DFT results

compound & case & method & remark & ligand uptake energy (negative = exothermic) [eV] \\
\hline
α-AlF3(01-12) at its fivefold site & reaction Al* + F* + Hdmae(g) → Al(dmae)* + HF(g) (dmae = 2-dimethylaminoethoxide) at a top Al atom (originally bonded to 5 F), 1.92 nm² cell & ωB97M-V//r²SCAN+rVV10 & not checked against measurements & -1.07 \\
CdF2(111) slab & reaction Cd(acac)* + F* + Sn(acac)2(g) → Cd(acac)2* + SnF(acac)(g) at a top Cd atom (originally bonded to 7 F), 1.50 nm² supercell & HSE06-D3(BJ)//r²SCAN+rVV10 & not checked against measurements & -0.17 \\
MgF2(110) slab & reaction Mg(tfac)* + F* + Htfac(g) → Mg(tfac)2* + HF(g) (tfac = trifluoroacetylacetonate) at a top Mg atom (originally bonded to 5 F), 1.58 nm² supercell & HSE06-D3(BJ)//r²SCAN+rVV10 & not checked against measurements; a state may be metastable & 0.57 \\
β-ZrF4(100) & reaction Zr* + F* + CH3COOH(g) → Zr(CH3COO)* + HF(g) at a top Zr atom (originally bonded to 6 F), 1.54 nm² cell & ωB97M-V//r²SCAN+rVV10 & not checked against measurements & -0.74 \\
GaN(0001) with 75 % F coverage relative to top-layer Ga & reaction Ga* + F* + SiH4(g) → GaH* + SiH3F(g) at a top Ga atom (originally bonded to 3 N and 3 F), 1.40 nm² supercell & ωB97M-V//r²SCAN+rVV10 & not checked against measurements; the polar slab has an unscreened field & -0.23 \\
clean Sc2O3(111), bixbyite (D5_3) structure & reaction Sc* + H(Me2amd)(g) → Sc(Me2amd)* + H* (on O) (Me2amd = N,N'-dimethylacetamidinate) at a top Sc atom (originally bonded to 5 O), 1.67 nm² supercell & HSE06-D3(BJ)//r²SCAN+rVV10 & not checked against measurements; a state may be metastable & -1.88 \\
NiCl2(10-14) & reaction Ni(acnac)* + Cl* + Hacnac(g) → Ni(acnac)2* + HCl(g) (acnac = 4-iminopent-2-en-2-olate) at a top Ni atom (originally bonded to 5 Cl), 1.44 nm² cell & RPBE//r²SCAN+rVV10 & not checked against measurements & 0.97 \\
fluorinated alpha-Al2O3(0001), 10.2 F/nm² & reaction Al(Me2amd)2* + F* + H(Me2amd)(g) → Al(Me2amd)3* + HF(g) (Me2amd = N,N'-dimethylacetamidinate) at a top Al atom (originally bonded to 3 F and 3 O), reconstructed surface, 1.37 nm² cell & HSE06-D3(BJ)//r²SCAN+rVV10 & not checked against measurements; a state may be metastable; the surface has many rebuilt forms, and lower ones may exist & 1.14 \\
F-covered monoclinic HfO2(-111), 18.3 F atoms/nm² & reaction HfBr* + F* + SiBr4(g) → HfBr2* + SiFBr3(g) at a top Hf atom (originally bonded to 6 F; already out on the surface, 6.3 Å from its lattice site), reconstructed surface, 1.31 nm² cell & RPBE//r²SCAN+rVV10 & not checked against measurements; the surface has many rebuilt forms, and lower ones may exist; the surface is metastable, as it has a lower form & -0.06 \\
amorphous HfOF2 & reaction Hf(acac)3* + F* + Hacac(g) → Hf(acac)4* + HF(g) at a top Hf atom (originally bonded to 6 F), 1.39 nm² cell & HSE06-D3(BJ)//r²SCAN+rVV10 & not checked against measurements; a state may be metastable; crowded by its periodic images; one site of one small amorphous model & 0.77 \\
clean Y2O3(111), bixbyite (D5_3) structure & reaction YCl3* + NH3(g) → YCl3(NH3)* at a top Y atom (originally bonded to 5 O), 1.94 nm² supercell & ωB97M-V//r²SCAN+rVV10 & not checked against measurements; a state may be metastable & -0.45 \\
NiF2(110) slab & reaction Ni* + F* + SiI4(g) → NiI* + SiFI3(g) at a top Ni atom (originally bonded to 5 F), 1.20 nm² supercell & ωB97M-V//r²SCAN+rVV10 & not checked against measurements & -0.99 \\
CoCl2(10-14) with a single extra CoCl2 formula unit & reaction Co(NH3)* + NH3(g) → Co(NH3)2* at the added Co atom (originally bonded to 4 Cl), 1.49 nm² supercell & HSE06-D3(BJ)//r²SCAN+rVV10 & not checked against measurements & -0.96 \\
SrF2(111) & reaction Sr(C2H5)* + F* + Zn(C2H5)2(g) → Sr(C2H5)2* + ZnF(C2H5)(g) at a top Sr atom (originally bonded to 7 F), 1.29 nm² cell & r²SCAN+rVV10 & not checked against measurements & 1.99 \\
amorphous SiO2 with 1.4 free OH per nm² & reaction Si(hfac)3* + Hhfac(g) → Si(hfac)4* + H* (on O) at a top Si atom (originally bonded to 4 O), 1.45 nm² cell & rev-vdW-DF2//r²SCAN+rVV10 & not checked against measurements; a state is an ion pair, not a neutral adsorbed molecule; a state may be metastable; another Si also takes a fifth neighbour, which the equation doesn't show; crowded by its periodic images; one patch of a glass that a learned potential made; the site is in a strained three-membered ring; the surface is metastable, as it has a lower form & 0.22 \\
β-ZrF4(100) bearing one additional ZrF4 unit & reaction ZrI2* + F* + HI(g) → ZrI3* + HF(g) at the added Zr atom (originally bonded to 6 F), 1.54 nm² supercell & ωB97M-V//r²SCAN+rVV10 & not checked against measurements & 0.45 \\
amorphous HfF4 & reaction Hf(C2H5)3* + F* + Zn(C2H5)2(g) → Hf(C2H5)4* + ZnF(C2H5)(g) at a top Hf atom (originally bonded to 6 F), 1.39 nm² cell & RPBE//r²SCAN+rVV10 & not checked against measurements; one site of one small amorphous model & 1.15 \\
BaF2(111) & reaction Ba(CH3)* + F* + CH4(g) → Ba(CH3)2* + HF(g) at a top Ba atom (originally bonded to 7 F), 1.48 nm² cell & r²SCAN+rVV10 & not checked against measurements & 3.19 \\
YF3(010) with a single extra YF3 formula unit & reaction Y(CH3)2* + F* + CH4(g) → Y(CH3)3* + HF(g) at the added Y atom (originally bonded to 6 F), 1.66 nm² supercell & rev-vdW-DF2//r²SCAN+rVV10 & not checked against measurements & 3.16 \\
bare hexagonal La2O3(0001) & reaction La(acnac)* + Hacnac(g) → La(acnac)2* + H* (on O) (acnac = 4-iminopent-2-en-2-olate) at a top La atom (originally bonded to 6 O), 1.20 nm² cell & HSE06-D3(BJ)//r²SCAN+rVV10 & not checked against measurements; crowded by its periodic images & -1.98 \\
CuCl(110) slab & reaction Cu(py)* + pyridine(g) → Cu(py)2* (py = pyridine) at a top Cu atom (originally bonded to 3 Cl), 1.60 nm² supercell & ωB97M-V//r²SCAN+rVV10 & not checked against measurements; the whole slab distorted, so it may not be the real surface & -0.63 \\
GaF3(01-12) at its fivefold site & reaction Ga(acnac)* + F* + Hacnac(g) → Ga(acnac)2* + HF(g) (acnac = 4-iminopent-2-en-2-olate) at a top Ga atom (originally bonded to 5 F), 2.01 nm² cell & ωB97M-V//r²SCAN+rVV10 & not checked against measurements; a state may be metastable & 0.14 \\
CaF2(111) slab & reaction Ca(CO)* + CO(g) → Ca(CO)2* at a top Ca atom (originally bonded to 7 F), 1.52 nm² supercell & ωB97M-V//r²SCAN+rVV10 & not checked against measurements; a state may be metastable & 2.91 \\
ZnF2(110) slab & reaction Zn(NMe3)* + NMe3(g) → Zn(NMe3)2* at a top Zn atom (originally bonded to 5 F), 1.65 nm² supercell & ωB97M-V//r²SCAN+rVV10 & not checked against measurements; a state may be metastable & 0.29 \\
LaCl3(10-10) slab & reaction La(SCH3)* + Cl* + CH3SH(g) → La(SCH3)2* + HCl(g) at a top La atom (originally bonded to 8 Cl), 1.96 nm² supercell & HSE06-D3(BJ)//r²SCAN+rVV10 & not checked against measurements & 0.33 \\